Calculated properties

1T'-TaTe2 in C2/m
functional: r2SCAN+D3(BJ)
formation energy: -0.42 eV/atom

MgY2Ag in P4/mmm, (110) slab, film thickness 5.2 Å
functional: DFT-r2SCAN
density of states within about 0.2 eV of the Fermi level: 1.219 states/eV per atom